{"formula": "hexagonal MgMn₅Se₆", "sg": "No. 189", "xc": "SevenNet-0 (machine-learned potential)", "formation energy per atom [eV per atom]": -0.5}
{"formula": "Nb2Se3", "sg": "P3m1", "case": "sheet, 1 layer", "xc": "rVV10", "formation energy per atom [eV per atom]": -0.7}
{"formula": "monoclinic La₂GaAl₂Si₃", "sg": "No. 6", "xc": "DFT-PBEsol", "formation energy per atom [eV per atom]": -0.5}
{"formula": "PtTe5", "sg": "P2/m", "xc": "DFT-HSE06", "remark": "doubtful: it includes the strain energy of another functional's geometry", "formation energy per atom [eV per atom]": -0.2}
{"formula": "NaCu4Se4", "sg": "P-3m1", "xc": "PET-OMat-S (machine-learned potential)", "formation energy per atom [eV per atom]": -0.3}
{"formula": "CaPtGa2", "sg": "Cmcm", "xc": "r²SCAN+SOC", "formation energy per atom [eV per atom]": -0.8}
{"formula": "orthorhombic LaIr₂Al₃", "sg": "No. 63", "xc": "DFT-PBEsol", "formation energy per atom [eV per atom]": -0.8}
{"formula": "monoclinic Hf₂NbTe₆", "sg": "No. 12", "case": "ultrathin sheet, 1L nanosheet", "xc": "DFT (LDA)", "remark": "doubtful: it includes the strain energy of another functional's geometry", "formation energy per atom [eV per atom]": -0.6}
{"formula": "monoclinic PdV₂Te₆", "sg": "No. 12", "xc": "DFT (LDA)", "remark": "doubtful: it includes the strain energy of another functional's geometry", "formation energy per atom [eV per atom]": -0.3}
{"formula": "Nb8Sn", "sg": "I4/mmm", "xc": "DFT-PBEsol", "formation energy per atom [eV per atom]": -0.1}
{"formula": "Cs4Ba2Cl4IBr3", "sg": "Amm2", "xc": "MACE-MPA-0 (machine-learned potential)", "formation energy per atom [eV per atom]": -2.2}
{"formula": "rhombohedral AgCu₃Ni₂Sn₂", "sg": "No. 166", "xc": "MACE-MPA-0 (machine-learned potential)", "formation energy per atom [eV per atom]": 0.0}